Formula, Symmetry, Method, Calculated bandgap energy [eV]
Se2S, "C2, #5", rev-vdW-DF2, 0.95
Ga4Al3Sb4As3, "R3m, #160", DFT-HSE06, 0.33